Crystal, Space group, Theory, Compression modulus [GPa]
rhombohedral BaSrNiCu, No. 160, r2SCAN+rVV10, 24
Fe4Co3Rh, P4/mmm, r2SCAN, 200
tetragonal TbCr₂Si₂, No. 139, r2SCAN, 102
orthorhombic Ca₆CuAg₅, No. 65, r2SCAN, 40
YScNi10, Pmmm, r2SCAN, 170
orthorhombic Y₂TiPt₂In₃, No. 38, r2SCAN, 97
rhombohedral Nb₄MoS₁₀, No. 160, r2SCAN+rVV10, 53
AlB, R3m, r2SCAN, 138
orthorhombic Ba₂Pd₅Ge₄, No. 64, r2SCAN, 84
monoclinic TiTaNb₄, No. 12, r2SCAN, 166
rhombohedral ZrCu₉In₂, No. 166, r2SCAN, 135
rock-salt ScP, Fm-3m, r2SCAN, 103